formula, symmetry, case, theory, remark, result
SrCaNb2O6, I-42m, -, r²SCAN, -, enthalpy of formation -3.06 eV per atom
NaCl-type barium polonide, -, -, r²SCAN, -, enthalpy of formation -1.88 eV per atom
LiNbO3-type zinc metatitanate, -, "substitutional Rh impurity at the Zn site, 1 in every 8 substituted", MACE-MPA-0 (machine-learned potential), -, substitution energy 2.32 eV
Au2Ag8In, C2/m, -, AM05, doubtful: it includes the strain energy of another functional's geometry, enthalpy of formation -0.05 eV per atom
NbTi5C6, C2/m, "(0 1 0)-oriented surface, 13.8 Å thin film", v2-sregTM, -, theoretical E_g 0.00 eV
FeCo3Ge, Cmcm, "(0 0 1)-oriented surface, 5.9 Å thin film", MS-B86bl, doubtful: it includes the strain energy of another functional's geometry, specific surface energy 2.07 J m-2
GeSe2, I-42d, "Sc substituting for Ge, 1 in 10", r²SCAN, -, substitution energy -1.90 eV
V9Mo2, C2/m, "(1 1 0)-oriented surface, 4.0 Å thin film", r²SCAN, -, electronic DOS in a window of about ±0.2 eV centered on the Fermi energy 1.010 states/eV per atom
Ru2PdNiSi4, Pm, -, HSE12, -, electronic DOS in a window of about ±0.4 eV centered on the Fermi energy 0.149 states/eV per atom
BeCdGe2As4, I-4, "substitutional In impurity at the Cd site, 1 in every 5 substituted", r²SCAN, -, unit-cell edge length a 5.680 Å; c-axis lattice parameter 11.22 Å; average bond length at the dopant site (4 nearest neighbors) 2.612 Å; lattice volume change on a per-atom basis 0.924 %
α-tungsten trioxide, P4/ncc, "substitutional Zn impurity at the W site, 1 in every 8 substituted", r2SCAN+rVV10, -, total magnetization of the cell 3.961 μB; largest local spin magnetic moment μ_spin 1.104 μB
IrCo2, C2/m, "(0 0 1)-oriented surface, 11.6 Å thin film", PBEsol+DMFT, -, largest paramagnetic-state d-shell local moment at long times 1.036 μB; highest instantaneous on-site magnetic moment of the d electrons 1.726 μB; QP mass enhancement 2.245
Zr3HfTi2GeSi2, Amm2, -, MS-B86bl, doubtful: it includes the strain energy of another functional's geometry, enthalpy of formation -0.76 eV per atom
CaMg5Sn6, C2/m, "(0 1 0)-oriented surface, 7.2 Å thin film", r²SCAN, -, mean nearest-neighbour distance 3.116 Å; extent of the slab's atomic coordinates along the surface normal 4.935 Å; smallest interatomic separation 3.086 Å
TiNbI6, C2/m, -, r2SCAN+D3(BJ), -, theoretical E_g 0.00 eV
NiCu8, I4/mmm, -, MEAM (force field), -, wavenumber of the lowest-lying optical phonon at the Brillouin zone centre (negative if imaginary) 136.3 cm-1
VSiSb, P4/nmm, "(100) surface, 8.8 Å film", PBEsol+DMFT, -, largest paramagnetic-state d-shell local moment at long times 1.653 μB; highest instantaneous on-site magnetic moment of the d electrons 2.470 μB
NaSr2TlCl6, R3, "Zn substituting for Tl, 1 in 4", DD-r2SCANH, doubtful, theoretical maximum gap around the Fermi energy 3.603 eV
Hf6Si2P, P31m, "neutral Si-site vacancy, cell size N_atoms = 54", BEEF-vdW, -, electronic DOS in a window of about ±0.4 eV centered on the Fermi energy 0.455 states/eV per atom
Sc14HfTi, Amm2, "neutral Hf interstitial, cell size N_atoms = 32", optB88-vdW, -, electronic DOS in a window of about ±0.4 eV centered on the Fermi energy 1.515 states/eV per atom
Ca2MgCu4Si3, C222, -, r²SCAN, -, unit-cell edge length a 5.804 Å; unit cell dimension b 5.815 Å; c-axis lattice parameter 9.968 Å
W2TiMoSi4, Pmm2, -, AM05, -, electronic DOS in a window of about ±0.4 eV centered on the Fermi energy 0.523 states/eV per atom
Ta9Nb2, C2/m, -, PET-OMAD-S (machine-learned potential), -, wavenumber of the lowest-lying optical phonon at the Brillouin zone centre (negative if imaginary) 55.80 cm-1
Hf3PtS8, -, "neutral Pt-on-Hf antisite (site 1 of 2) in a sheet, 36-atom cell", r²SCAN, -, electron affinity (EA) 5.04 eV